DFT results

PET-OMat-S (machine-learned potential) gives Eu4PtPd [C2/m] a lowest optical phonon at the zone centre (negative if imaginary) of 31.32 cm⁻¹. GGA-PBEsol predicts that Hg2OTe [I-42d] has a formation energy of -0.1 eV per atom. HSE06+D3 predicts that orthorhombic Sb2Se3 (-2% biaxial strain parallel to (010)) (remark: doubtful) has an energy relative to the unstrained cell of 2.994 meV/atom. LDA predicts that Pt2CuAl [P4/mmm] has a density of states within about 0.2 eV of the Fermi level of 0.190 states/eV per atom and a mean Fermi velocity of 6.234 10⁵ m/s. HSE predicts that ordered Sc0.25In0.25Al0.5N [P-4m2] has a calculated band gap of 3.1 eV. PET-MAD-S 1.6 (machine-learned potential) predicts that Ra2ZnWO6 [Fm-3m] has a lowest optical phonon at the zone centre (negative if imaginary) of 112.4 cm⁻¹. r²SCAN predicts that MgLaNS [R3m] has a density of 4.737 g/cm³, a mean distance to the nearest neighbour of 2.494 Å, a lattice constant a of 3.754 Å, a lattice constant c of 18.04 Å and a mean distance from the Mg site to its 6 nearest neighbours of 2.576 Å. r2SCANh gives TiClI3 [P63mc] (at 3 GPa) a calculated smallest direct gap of 2.370 eV.